DFT results

compound, symmetry, theory, bulk modulus [GPa]
Ca3Mg2Ag, P4/mmm, PET-OMat-S (machine-learned potential), 26
SrAgZnSi2, I-4m2, MACE-MPA-0 (machine-learned potential), 62
W4Ir5Zn, P4/mmm, PBEsol, 322
Mg8SiGe3O16, Pm, rigid-ion Morse (force field), 114
Sn2ZnO3, Pmmn, rVV10, 29
Ca3MgO12, C2, MACE-MPA-0+D3(BJ) (machine-learned potential), 94
Ba3As2Sb, P-62m, PET-OMAD-S (machine-learned potential), 31
MnFeAl2, Cmcm, PBEsol, 169
HfPd2Cu, Pmmn, PET-OMAD-S (machine-learned potential), 172
ScAl2Si, I-4m2, PBEsol, 97
Au5Cu4Ga2, C2/m, PBEsol, 150
CaYAuSn, F-43m, PBEsol, 66